Simulation summary

r2SCAN meta-GGA predicts that PbHg3CdZn4Sn3O16 (space group P1) has a lightest principal electron mass of 0.16 m_e, an electron effective mass in the heaviest direction of 0.18 m_e, an energy of the next band above the CBM at the same k-point, relative to the CBM of 2.74 eV, a minimum interband spacing to the next-higher band over near-edge electron states of 2.57 eV, an abs(Ec↑ − Ec↓) of 0.00 eV and a smallest principal effective mass of holes of 4.46 m_e.